Calculated properties

Y3Ir2 (R-3) | r²SCAN | plasma frequency: 2.04 eV | rms band velocity at the Fermi level: 2.63 ×10⁵ m/s | ρ·λ: 33.8 ×10⁻¹⁶ Ω m² | minimum plasma frequency: 1.68 eV | plasma frequency along the direction where it is highest: 2.19 eV | ρ<sub>0λ</sub> along the best axis: 29.7 ×10⁻¹⁶ Ω m²
monoclinic Ca<sub>3</sub>CuAu<sub>3</sub> (C2/m) | r²SCAN | plasma frequency: 3.83 eV | rms band velocity at the Fermi level: 5.26 ×10⁵ m/s | ρ·λ: 19.7 ×10⁻¹⁶ Ω m² | minimum plasma frequency: 3.27 eV | plasma frequency along the direction where it is highest: 4.45 eV | ρ<sub>0λ</sub> along the best axis: 17.0 ×10⁻¹⁶ Ω m²
rhombohedral Sr<sub>6</sub>CaH<sub>12</sub> (R-3) | r²SCAN | plasma frequency: 1.62 eV | rms band velocity at the Fermi level: 2.90 ×10⁵ m/s | ρ·λ: 58.8 ×10⁻¹⁶ Ω m² | minimum plasma frequency: 1.60 eV | plasma frequency along the direction where it is highest: 1.63 eV | ρ<sub>0λ</sub> along the best axis: 57.9 ×10⁻¹⁶ Ω m²
tetragonal MgNb<sub>2</sub>Co<sub>2</sub> (P4/mbm) | r²SCAN | plasma frequency: 2.18 eV | rms band velocity at the Fermi level: 2.58 ×10⁵ m/s | ρ·λ: 28.8 ×10⁻¹⁶ Ω m² | minimum plasma frequency: 2.05 eV | plasma frequency along the direction where it is highest: 2.42 eV | ρ<sub>0λ</sub> along the best axis: 24.7 ×10⁻¹⁶ Ω m²
monoclinic Ca<sub>3</sub>Au<sub>2</sub>Sb<sub>2</sub> (C2/m) | r²SCAN+rVV10 | plasma frequency: 3.54 eV | rms band velocity at the Fermi level: 6.32 ×10⁵ m/s | ρ·λ: 27.5 ×10⁻¹⁶ Ω m² | minimum plasma frequency: 1.70 eV | plasma frequency along the direction where it is highest: 4.92 eV | ρ<sub>0λ</sub> along the best axis: 15.2 ×10⁻¹⁶ Ω m²
Cu2Zn3Ga (C2/m) | r²SCAN | plasma frequency: 7.22 eV | rms band velocity at the Fermi level: 11.9 ×10⁵ m/s | ρ·λ: 11.7 ×10⁻¹⁶ Ω m² | minimum plasma frequency: 5.99 eV | plasma frequency along the direction where it is highest: 8.41 eV | ρ<sub>0λ</sub> along the best axis: 9.06 ×10⁻¹⁶ Ω m²
rhombohedral Zr<sub>2</sub>Ag<sub>2</sub>Zn<sub>15</sub> (R-3m) | r²SCAN | plasma frequency: 3.77 eV | rms band velocity at the Fermi level: 5.62 ×10⁵ m/s | ρ·λ: 20.5 ×10⁻¹⁶ Ω m² | minimum plasma frequency: 3.72 eV | plasma frequency along the direction where it is highest: 3.86 eV | ρ<sub>0λ</sub> along the best axis: 20.4 ×10⁻¹⁶ Ω m²
orthorhombic LuZrGe<sub>4</sub> (Amm2) | r²SCAN | plasma frequency: 4.23 eV | rms band velocity at the Fermi level: 7.06 ×10⁵ m/s | ρ·λ: 21.1 ×10⁻¹⁶ Ω m² | minimum plasma frequency: 2.52 eV | plasma frequency along the direction where it is highest: 4.94 eV | ρ<sub>0λ</sub> along the best axis: 16.2 ×10⁻¹⁶ Ω m²
orthorhombic ZrVCu (Amm2) | r²SCAN | plasma frequency: 1.98 eV | rms band velocity at the Fermi level: 1.55 ×10⁵ m/s | ρ·λ: 21.2 ×10⁻¹⁶ Ω m² | minimum plasma frequency: 1.88 eV | plasma frequency along the direction where it is highest: 2.06 eV | ρ<sub>0λ</sub> along the best axis: 19.8 ×10⁻¹⁶ Ω m²
tetragonal YTiGe (P4/nmm) | r²SCAN | plasma frequency: 2.81 eV | rms band velocity at the Fermi level: 4.18 ×10⁵ m/s | ρ·λ: 26.9 ×10⁻¹⁶ Ω m² | minimum plasma frequency: 1.73 eV | plasma frequency along the direction where it is highest: 3.22 eV | ρ<sub>0λ</sub> along the best axis: 20.8 ×10⁻¹⁶ Ω m²
tetragonal ScHf<sub>3</sub>Ir<sub>12</sub> (P4/mmm) | r²SCAN | plasma frequency: 5.44 eV | rms band velocity at the Fermi level: 4.45 ×10⁵ m/s | ρ·λ: 8.39 ×10⁻¹⁶ Ω m² | minimum plasma frequency: 5.01 eV | plasma frequency along the direction where it is highest: 5.64 eV | ρ<sub>0λ</sub> along the best axis: 7.81 ×10⁻¹⁶ Ω m²
Au3SnSb (P21/m) | r²SCAN+rVV10 | plasma frequency: 4.13 eV | rms band velocity at the Fermi level: 7.32 ×10⁵ m/s | ρ·λ: 22.5 ×10⁻¹⁶ Ω m² | minimum plasma frequency: 3.40 eV | plasma frequency along the direction where it is highest: 4.89 eV | ρ<sub>0λ</sub> along the best axis: 16.5 ×10⁻¹⁶ Ω m²